Calculations on a Si dangling bond backed by two O and one Si near the SiO2/Si(001) interface (model 2) (0.9 Å into the amorphous SiO2 from interface 1, total charge 0, reaction: Si• + H2O → Si-OH + H) with LC-ωPBE + transition-state theory with a kT/h prefactor (remark: one path at one site in one model; the bonds that change differ from those named; not checked against measurements) yield a log10 of the ZPE-corrected reverse rate constant in s⁻¹ at 125 °C of 0.2 and a log10 of the ZPE-corrected reverse rate constant in s⁻¹ at 400 °C of 5.6.

With HISS + transition-state theory with a kT/h prefactor, we obtain for a normally bonded Si-Si pair near the interface between SiO2 and the (001) face of Si0.75Ge0.25 constrained to the Si in-plane lattice parameter (1.6 Å into the Si0.75Ge0.25 from interface 1, total charge 0, reaction: Si-Si + NH3 → Si-NH2 + H-Si) (remark: one path at one site in one model; the bonds that change differ from those named; not checked against measurements) a log10 of the ZPE-corrected reverse rate constant in s⁻¹ at 125 °C of -10.5 and a log10 of the ZPE-corrected reverse rate constant in s⁻¹ at 400 °C of -0.7.